Computed values

Within LAK on r²SCAN geometries, an O atom (bonded to 3 Ga at 1.82 to 1.96 Å) (the lower in coupling of 2 such) in amorphous ternary oxide containing indium and gallium in a mole ratio of 1 to 5 (quenched structure 5, no defects) (remark: such values missed their lab check; a learned potential made the glass) is found to have a ¹⁷O QCC (C_Q) of 3.96 MHz.
An O atom (bonded to 2 Ga and 1 Zn; 3.48 Å from the defect) at an O vacancy holding one H (charge +1; as H on metal; the missing O was bonded to 2 Ga and 1 Zn; nearest metals Ga at 1.8 Å, Ga at 2.7 Å, Zn at 3.0 Å, Zn at 3.5 Å and Ga at 3.6 Å) in amorphous ternary oxide containing gallium and zinc in a mole ratio of 1 to 1 was studied in LAK on r²SCAN geometries (remark: such values missed their lab check; a learned potential made the glass), where its ¹⁷O QCC (C_Q) equals 4.90 MHz.
Within r²SCAN, an O atom (bonded to 3 Ga; 3.54 Å from the defect) at interstitial H (charge +1; as a hydroxyl; nearest metals Ga at 2.5 Å, Ga at 2.6 Å, Ga at 3.1 Å, Ga at 3.4 Å and Ga at 3.5 Å) in amorphous Ga-Zn oxide (Ga:Zn = 5:1) (remark: such values missed their lab check; a learned potential made the glass) is found to have a ¹⁷O QCC (C_Q) of 5.74 MHz and a quadrupolar asymmetry parameter ηQ of 0.06.
Within LAK on r²SCAN geometries, an O atom (bonded to 1 In, 2 Ga and 1 Zn; to 2 Ga and 1 Zn without the defect; 2.49 Å from the defect) at interstitial H (charge -1; as H on metal; nearest metals In at 1.7 Å, Ga at 1.8 Å, Ga at 2.5 Å, Zn at 3.1 Å and Ga at 3.4 Å) in amorphous 1:2:1 indium-gallium-zinc oxide (remark: such values missed their lab check; a learned potential made the glass; usually not the lowest form at this charge; includes a lasting rearrangement of the glass) is found to have a ¹⁷O QCC (C_Q) of -4.42 MHz.